Computed values

Q: What does G0W0@ωB97X-D3(BJ)//ωB97X-D3(BJ) give for gaseous Co(vtms)(CO)(NO) (name: carbonyl(nitrosyl)(vinyltrimethylsilane)cobalt) (remark: not checked against measurements; spin-contaminated)?
A: The binding energy of occupied level 37 (counted from the highest, with levels of like energy grouped) is 24.4 eV, the binding energy of occupied level 38 (counted from the highest, with levels of like energy grouped) is 34.9 eV and the binding energy of occupied level 39 (counted from the highest, with levels of like energy grouped) is 35.7 eV.

Task: estimate the G0W0@ωB97X-D3(BJ)//ωB97X-D3(BJ) result for gaseous NiH(dmap) (name: (1-dimethylamino-2-propoxo)hydridonickel) (remark: not checked against measurements).
Answer: binding energy of occupied level 37 (counted from the highest, with levels of like energy grouped) 19.0 eV, binding energy of occupied level 38 (counted from the highest, with levels of like energy grouped) 20.7 eV, binding energy of occupied level 39 (counted from the highest, with levels of like energy grouped) 22.9 eV, binding energy of occupied level 40 (counted from the highest, with levels of like energy grouped) 23.7 eV, binding energy of occupied level 41 (counted from the highest, with levels of like energy grouped) 24.2 eV and binding energy of occupied level 42 (counted from the highest, with levels of like energy grouped) 29.0 eV